Calculated properties

## YScSbTe (R3m), 121Sb Mössbauer effect
r²SCAN+rVV10 results
Sb IS vs. InSb: 1.50 mm/s
antimony nuclear quadrupole coupling e²Qq: -0.99 mm/s
main component Vzz of the EFG tensor at Sb: 2.25 ×10²¹ V/m²
electric field gradient asymmetry η at the antimony nucleus: 0.00